Computed values

- cubic ZnSe: TASK computed VBM–CBM gap 2.85 eV [measured: band gap 2.7 eV (zincblende, 298 K)]
- Si3GeSn2 (P3m1), (0001) plane strained biaxially by -2.25%: DFT-HSE06 computed VBM–CBM gap 0.67 eV
- Ni3Pb (P63/mmc): DFT-r2SCAN computed VBM–CBM gap 0.00 eV
- RbTaSe2 (P-6m2): PBE0-1/3 computed VBM–CBM gap 1.90 eV